Simulation summary

## V_Si + 2 H near the Si4O5N2/Si(001) interface, at a depth of 3.4 Å in the Si from interface 1
HSE results
remark: one site in one model; a nearby site is lower; a lower state of another sort isn't counted; not checked against measurements
binding energy (positive if bound) relative to 2 separate atoms of interstitial H 5.5 Å into the Si (Fermi level at the VBM of Si): 3.30 eV
binding energy (positive if bound) relative to 2 separate atoms of interstitial H 5.5 Å into the Si (Fermi level at the CBM of Si): 4.26 eV